At the LDA level, Cu$_2$InGaO$_4$ (Imm2) shows a mean electron effective mass of 0.46 electron masses. At the PBEsol level, zinc blende SnGe (remark: doubtful: it includes the strain energy of another functional's geometry) shows a formation energy of 0.04 eV per atom. According to PBEsol, Co$_2$As (P4/nmm) has a net magnetic moment of 0.26 μB per atom. At the PBE level, Hf2GeTiO8 (P-42m) (on the lattice of Hf2ZrTiO8) shows a computed band gap of 2.37 eV. According to PBEsol, BiInNi$_2$O$_6$ (R3) has a density of states within about 0.2 eV of the Fermi level of 0.483 states/eV per atom. At the PBE level, PdNiSn$_2$ (Pmc2$_1$) shows a density of states within about 0.2 eV of the Fermi level of 0.302 states/eV per atom. At the LDA level, WMoN$_2$ (P6$_3$/mmc) shows a density of states within about 0.4 eV of the Fermi level of 0.358 states/eV per atom and an energy relative to the P3m1 order with 12% unlike pairs of -41.83 meV/atom. At the PET-OMAD-S (machine-learned potential) level, rock salt GaP (Fm$\bar{3}$m) shows a bulk modulus of 84 GPa. In experiments on GaP (cubic, F-43m), the bulk modulus is 89 GPa. According to PBE0@PBE, YTaO4 (P-4m2) has a computed band gap of 5.05 eV. As measured, YTaO4 (phase not stated) has an optical gap of 5.0 eV (luminescence excitation spectrum). At the PET-OMat-S (machine-learned potential) level, In$_3$GaAl$_2$N$_6$ (P3m1) (ε = +1.6% along [11$\bar{2}$0], all other strain components zero) shows an energy relative to the unstrained cell of 2.641 meV/atom and a uniaxial stress, positive in tension of 3.826 GPa. According to PBEsol, SrFePt (Imma) (under uniaxial strain of -2.4% in the [100] direction) has a net magnetic moment of 0.87 μB per atom. According to PBEsol, SnS (Fm$\bar{3}$m) (constrained to the SnSe lattice) has a mean distance to the nearest neighbour of 2.970 Å and a mean distance from the S site to its 6 nearest neighbours of 2.970 Å. At the B3LYP level, Zn$_5$S$_3$Se$_2$ (Cm) shows a computed band gap of 3.03 eV. According to optB86b-vdW, HgZnSe2 (R3m) (+2% biaxial strain in the (0001) plane) has an energy relative to the unstrained cell of 5.094 meV/atom and a mean in-plane stress, positive in tension of 1.596 GPa. According to PBEsol, LaSnAlTiO$_6$ (F$\bar{4}$3m) (under uniaxial strain of -3.6% in the [001] direction) has a mean electron effective mass of 1.29 electron masses. At the PBEsol level, Pb$_3$TiO$_5$ (I4/mcm) shows a volume of 15.3 Å³ per atom. According to PBEsol, rock salt TmAs (remark: doubtful: the cells may be in different spin or electronic states, so their differences needn't come from the stated change) has a net magnetic moment of 0.79 μB per atom. According to r2SCAN, klockmannite CuSe (P63/mmc) (+3% biaxial strain in the (0001) plane) has a density of states within about 0.4 eV of the Fermi level of 0.399 states/eV per atom, an energy relative to the unstrained cell of 20.64 meV/atom and a mean in-plane stress, positive in tension of 4.916 GPa. At the PBE level, MgZnO$_2$ (Pmn2$_1$) (ε = +3% along [001], all other strain components zero) shows an energy relative to the unstrained cell of 5.889 meV/atom and a uniaxial stress, positive in tension of 5.372 GPa. At the PBE+D3(BJ) level, Al2AsSb (R3m) (+1.5% biaxial strain in the (0001) plane) shows a volume of 26.4 Å³ per atom. According to AM05, AlGa$_3$N$_4$ (P3m1) has a volume of 11.3 Å³ per atom. According to SevenNet-l3i5+D3(BJ) (machine-learned potential), In$_2$AlAsSb$_2$ (P3m1) (under 4 GPa pressure) has a volume of 28.8 Å³ per atom. According to PBEsol, RuFe2Pd (P4/mmm) (-1.5% biaxial strain in the (100) plane) (remark: not the ground state) has a net magnetic moment of 1.66 μB per atom. According to SevenNet-l3i5 (machine-learned potential), In$_3$P$_2$As (P3m1) has a bulk modulus of 55 GPa.